First-principles data

BCl3 adsorbed on Si$_{0.5}$Ge$_{0.5}$(100)(2×1) at 1 ML H coverage (one H on each dimer atom) (cell footprint 1.22 nm²) was studied in r²SCAN+rVV10 (remark: one random arrangement of the alloy), where its shortest distance from the molecule's B to the surface's H equals 2.58 Å.